DFT results

Hf4Ti2SiGe3 (Amm2) (+2.4% uniaxial strain along [100]) was studied in SOGGA, where its mean atomic volume equals 17.4 Å³/atom.

monoclinic Sr2Ag2TiSe5 (C2/m, monoclinic) was studied in r²SCAN, where its mean atomic volume equals 24.4 Å³/atom.

CrTi2HfN4 (R3m) (at 2 GPa) was studied in r²SCAN, where its mean atomic volume equals 9.8 Å³/atom.

Within MACE-MPA-0+D3(BJ) (machine-learned potential), triclinic InAu3O6 (P-1, triclinic) is found to have a mean atomic volume of 14.0 Å³/atom.

Within PET-MAD-S 1.6 (machine-learned potential), tetragonal Zr2Sn (I4/mmm, tetragonal) is found to have a mean atomic volume of 23.1 Å³/atom.

orthorhombic PdNi2B (Cmcm, orthorhombic) was studied in r²SCAN, where its mean atomic volume equals 10.3 Å³/atom.

La2Fe17 (R-3m) (+1% biaxial strain in the (0001) plane) was studied in GGA-PBEsol, where its mean atomic volume equals 13.0 Å³/atom.

monoclinic Co2Fe2Ni3 (Cm, monoclinic) was studied in r²SCAN, where its mean atomic volume equals 11.0 Å³/atom.